amorphous SiO2 with 4.1 OH/nm², bis(ethylcyclopentadienyl)ruthenium adsorbed on a full inhibitor layer of hexamethyldisilazane (bound by SiMe3(NHSiMe3) + H* → SiC3H9* + SiC3H11N; 2.8 per nm²), less one molecule per cell,, 1.45 nm² supercell by transition-state theory on rev-vdW-DF2//r2SCAN+rVV10 (remark: not checked against measurements; one patch of a glass that a learned potential made; the slab has a lower form; with estimated vibrations) -> Arrhenius activation energy of molecular desorption (250 °C) 0.55 eV, log10 of the rate constant of molecular desorption in s⁻¹ (150 °C) 11.7, log10 of the rate constant of molecular desorption in s⁻¹ (250 °C) 13.0
bare ruthenium(0001), bis(ethylcyclopentadienyl)ruthenium adsorbed on a full inhibitor layer of benzaldehyde (bound by benzaldehyde → C7H5O* + ½ H2; 2.5 per nm²), 1.57 nm² supercell by transition-state theory on optB88-vdW//r2SCAN+rVV10 (remark: not checked against measurements; with estimated vibrations) -> Arrhenius activation energy of molecular desorption (250 °C) 1.09 eV, log10 of the rate constant of molecular desorption in s⁻¹ (150 °C) 5.2, log10 of the rate constant of molecular desorption in s⁻¹ (250 °C) 7.7, log10 of the rate constant of molecular desorption in s⁻¹ (350 °C) 9.4
bare W(110), trimethylaluminium adsorbed on a full inhibitor layer of bis(dimethylamino)dimethylsilane (bound by SiMe2(NMe2)2 → SiC4H12N* + C2H6N*; 1.3 per nm²), 1.48 nm² cell by transition-state theory on rev-vdW-DF2//r2SCAN+rVV10 (remark: not checked against measurements; with estimated vibrations) -> Arrhenius activation energy of molecular desorption (250 °C) 0.34 eV, log10 of the rate constant of molecular desorption in s⁻¹ (150 °C) 11.8, log10 of the rate constant of molecular desorption in s⁻¹ (250 °C) 12.6
amorphous Al2O3 with 7.2 OH/nm², MoO2Cl2 adsorbed on a full inhibitor layer of methanesulfonic acid (bound by MeSO3H + OH* → CH3SO3* + H2O; 3.6 per nm²), less one molecule per cell,, 1.11 nm² supercell by transition-state theory on optB88-vdW//r2SCAN+rVV10 (remark: not checked against measurements; one patch of a glass that a learned potential made; the slab has a lower form; with estimated vibrations) -> Arrhenius activation energy of molecular desorption (400 °C) 1.28 eV, log10 of the rate constant of molecular desorption in s⁻¹ (250 °C) 5.3, log10 of the rate constant of molecular desorption in s⁻¹ (400 °C) 8.0, log10 of the rate constant of molecular desorption in s⁻¹ (550 °C) 9.8
amorphous Si3N4 slab terminated by F (4.3 per nm²) and NH (4.3 per nm²), aniline adsorbed, 1.16 nm² supercell by transition-state theory on HSE06-D3(BJ)//r2SCAN+rVV10 (remark: not checked against measurements; one patch of a glass that a learned potential made; the slab has a lower form) -> Arrhenius activation energy of molecular desorption (250 °C) 0.88 eV, log10 of the rate constant of molecular desorption in s⁻¹ (150 °C) 7.9, log10 of the rate constant of molecular desorption in s⁻¹ (250 °C) 9.9, log10 of the rate constant of molecular desorption in s⁻¹ (350 °C) 11.2, log10 of the rate constant of molecular desorption in s⁻¹ (450 °C) 12.2